compound	case	functional	remark	result
amorphous multicomponent oxide with In, Ga and Zn cations in a mole ratio of 1:1:2	In atom (bonded to 5 O and 1 H; to 5 O without the defect; 1.97 Å from the defect) at interstitial H (charge -1; as H on metal; nearest metals Zn at 1.5 Å, In at 2.0 Å, In at 3.3 Å, Zn at 3.6 Å and In at 3.7 Å)	LAK on r2SCAN geometries	such values missed their lab check, which had only other elements; a learned potential made the glass; usually not the lowest form at this charge; includes a lasting rearrangement of the glass	¹¹⁵In NQCC (C_Q) 275 MHz
gaseous IF7	name: iodine heptafluoride	ωB97M-V//ωB97X-D3(BJ)	not checked against measurements	vertical IP 14.23 eV; adiabatic ionization potential (cation consists of loosely bound fragments) 11.89 eV
an N dangling bond (backed by two Si) near the interface of Si2N2O on Si(001)	0.4 Å into the amorphous Si2N2O from interface 1	TASK	one site in one model; one charge is only metastable; the defect moves or rebonds away from this site; a nearby site is lower; a lower state of another sort isn't counted; the same calculation in HSE06 missed its lab check	thermodynamic transition level ε(0/-1) relative to the Si valence band maximum 1.31 eV
splitting of a free PtCl(CO) molecule into neutral Pt(CO) and Cl fragments	-	r2SCAN-D4//ωB97X-D3(BJ)	not checked against measurements	0 K bond dissociation energy 3.18 eV
Al2O3 on InGaZnO4 (both amorphous)	O atom (bonded to 3 Al at 1.75 to 2.02 Å; 2.8 Å from the defect's centre; 3.1 Å into the amorphous Al2O3 from the interface) at an O vacancy (charge 0; 2.0 Å into the amorphous Al2O3 from the interface) in a stack	PBEsol ΔSCF on HSE06 geometries	atoms' shifts narrowly missed their lab check; one small model of the interface; includes a wider rearrangement of the stack	final-state contribution to the O 1s core-level shift relative to the same atom without the defect -0.27 eV
amorphous In-Ga-Zn oxide (In:Ga:Zn = 2:1:1)	In atom (neighbours O at 2.11, 2.13, 2.16, 2.18 and 2.34 Å; nearest metal Zn at 2.96 Å; 2.08 Å from the defect) with the most spin in its sphere at an O vacancy (charge +1; the missing O was bonded to 3 In and 1 Zn; nearest metals In at 2.1 Å, Zn at 2.2 Å, In at 2.2 Å, In at 2.6 Å and Ga at 3.3 Å)	LAK on r2SCAN geometries	a learned potential made the glass; it may ionize in a larger cell; this form is never the stable one in HSE06	local s spin magnetization inside the PAW sphere 0.056 electrons; l = 1 projected spin population in the atom's PAW augmentation sphere 0.041 electrons; d component of the site-projected spin magnetisation (PAW sphere) 0.007 electrons
β-Ga2O3 (C2/m) with B on 4.17% of the Ga sites (1.6×10²¹ cm⁻³)	periodic array of neutral dopants, site beside 4 O, at the undoped r2SCAN lattice, site symmetry m, no spin-orbit coupling	r2SCAN	the same calculation in HSE06 missed its lab check; another form is close in energy, and other methods may prefer it; other states lie between the host-like edges	computed Δ(EC − EV) on doping for the host-like band edges 0.005 eV
O-vacancy defect near the interface of an amorphous HfO2 film on amorphous InGa3Zn2O8	site in the amorphous InGa3Zn2O8 film, 6.3 Å off interface 1, bonds to 2 gallium and 1 indium	r2SCAN	one site in one model; a metastable level in HSE06; the glass itself may hold the carrier; the same calculation in HSE06 missed its lab check	Et − Ev (+1/0), a-InGa3Zn2O8 0.59 eV